First-principles data

When Li₂Sc₄HfV₂N₈ (No. 156) is calculated with r²SCAN (remark: the magnetic order is undecided), the magnetic moment per atom is 0.00 μB/atom.